With r²SCAN+rVV10 with HSE06 band edges, we obtain for Fm-3m BaSe(100)/Pnna GeAsSe(001) a valence band offset Ev(BaSe) − Ev(GeAsSe) of 1.03 eV and a conduction band offset Ec(BaSe) − Ec(GeAsSe) of 1.42 eV.
Calculations on the CdSe/Hg0.25Cd0.5625Mg0.1875Se heterojunction (substrate: Zn0.125Cd0.875Se(001)) with HSE06 + spin-orbit coupling yield a conduction band offset Ec(Hg0.25Cd0.5625Mg0.1875Se) − Ec(CdSe) of -0.114 eV, a valence band offset Ev(CdSe) − Ev(Hg0.25Cd0.5625Mg0.1875Se) of -0.00880 eV, a calculated bandgap of CdSe of 1.37 eV and a calculated bandgap of Hg0.25Cd0.5625Mg0.1875Se of 1.25 eV.